First-principles data

formula  system  theory  remark  log10 k_fwd (s⁻¹) at 200 °C  log10 k_fwd (s⁻¹) at 300 °C  log10 k_fwd (s⁻¹) at 400 °C
elementary step Ir(CH2CHCH2)3* → Ir(CH2CHCH2)2(CH2CCH2)* + H* on CO-covered Ir(211) with 7.7 preadsorbed CO per nm²  1.82 nm² cell  harmonic transition-state theory on optB88-vdW//rev-vdW-DF2  the same calculation in rev-vdW-DF2 missed its lab check on clean surfaces' barriers; may be too fast, as any rise to the separated fragments isn't counted  3.5  5.2  6.3
reaction IrCl(CO)3* → Ir(CO)3* + Cl* on Si-terminated IrSi(011) (axes b < a < c) precovered with 7.6 Cl per nm²  1.57 nm² cell  harmonic transition-state theory on rev-vdW-DF2  this method missed its lab check on clean surfaces' barriers; a bond is so stretched that an adsorbate may be little more than its pieces; the layer rearranges into a higher form than its reference, and a lower one may exist; an adsorbed state may be short-lived; it may split as it lands; the barrier may be far too high, as the path may not begin at the reactant's lowest pose; may be too fast, as any rise to the separated fragments isn't counted  3.7  5.2  6.3